amorphous GaZnO_x (Ga/Zn = 2/1), Ga atom (bonded to 4 O; 3.52 Å from the defect) at interstitial H (charge +1; as a hydroxyl; nearest metals Ga at 2.5 Å, Zn at 2.6 Å, Ga at 3.2 Å, Zn at 3.3 Å and Ga at 3.3 Å) by HSE06 on r²SCAN geometries (remark: such values missed their lab check; a learned potential made the glass; includes a lasting rearrangement of the glass) => quadrupole coupling C_Q of ⁷¹Ga 13.9 MHz